First-principles data

CdF$_2$ (space group P4$_2$/mnm, tetragonal), +2.4% biaxial strain in the (001) plane, other dimensions held; PET-MAD-S 1.6 (machine-learned potential); strain energy per atom 8.593 meV per atom; ⟨σ$_∥$⟩ (tension positive) 3.542 GPa
Mg$_6$ZnO$_7$ (space group R$\bar{3}$m, rhombohedral); GGA-PBEsol; average electron effective mass 0.42 m_0